Compound & Space group & Case & Method & Electron affinity (EA) [eV] & experiment \\
\hline
SiO$_{2}$ (silicon dioxide) & Pna2$_{1}$ & (100) face, thickness t = 10.2 Å & PBE+D3(BJ) & 4.52 & SiO2 (amorphous): electron affinity = 0.9 eV (300 K, approximate) \\